First-principles data

With r2SCAN, we obtain for Ir-193 Moessbauer spectrometry of double perovskite Sr2NiIrO6 (P2_1/c) an Ir Mössbauer ΔE_Q of -0.22 mm/s, an EFG V_zz (Ir) of -1.40 ×10²¹ V/m² and a quadrupole asymmetry parameter for iridium of 0.45.
With r²SCAN with spin–orbit coupling, we obtain for Ti2VAuC (P4/mmm) a MAE density of 0.50 MJ/m³ and a MAE of 0.22 meV per magnetic atom.